Simulation summary

Calculations on Mg4IrCu (space group I422) with vdW-DF3-opt2 yield a DOS within ~0.2 eV of EF of 0.235 states/eV per atom.
Calculations on Pt2CuGa (space group P4/mmm) with r2SCAN yield an atomic volume of 14.0 A^3/atom.
With TASK, we obtain for delafossite YCuO2 (space group R-3m) (+2% [11-20] uniaxial strain, lateral dimensions fixed) a calculated smallest valence-to-conduction band gap at the same k-point of 3.509 eV.
Calculations on NiAlCu2 (space group I-4m2) with MACE-MPA-0 (machine-learned potential) yield a lowest zone-centre optic mode frequency (negative when imaginary) of 147.8 cm^-1.
With vdW-DF-C09, we obtain for LaAlSeS (space group Pm) (remark: doubtful: it includes the strain energy of another functional's geometry) a ΔH_mix relative to LaAlSe2 (P21/m) and LaAlS2 (P21/m) of 21.09 meV per atom.
With MS0, we obtain for BaAl3Si (space group I4mm) a formation energy of -0.28 eV/atom.
With WC, we obtain for CaMg3AsSe2Cl (space group Immm) (remark: doubtful: it includes the strain energy of another functional's geometry) a formation energy of -1.31 eV/atom.
With PBEsol, we obtain for BeAg2SnTe3Se (space group P1) (remark: doubtful: the gap is so narrow that the bands may be inverted) an average electron effective mass of 0.19 m0.
Calculations on HfTiInAl (space group P4mm) with MS2 yield a calculated energy gap of 0.00 eV.
Calculations on Sr2MnZnO2Se2 (space group Cm) with r2SCANh yield a calculated energy gap of 2.73 eV.
Calculations on V2WMo (space group Fm-3m) (at 1.5 GPa) with HSE06 yield a calculated energy gap of 0.00 eV.
Calculations on CaZn3Se3Te (space group R3m) with r2SCAN+D3(BJ)-ATM yield an average electron effective mass of 0.16 m0.
Calculations on PtP2 (space group C2/c) with HSE06 yield a calculated smallest valence-to-conduction band gap at the same k-point of 0.848 eV.
Calculations on MgNbNi2 (space group P4/mmm) with RPA@PBEsol (remark: doubtful: it includes the strain energy of another functional's geometry) yield a formation energy of -0.15 eV/atom.
Calculations on CsNaGe2H6 (space group Pm) with PET-OMat-S (machine-learned potential) yield an atomic volume of 21.1 A^3/atom.
Calculations on Hg6SSeTe4 (space group P3m1) with r2SCAN yield a formation energy of -0.18 eV/atom.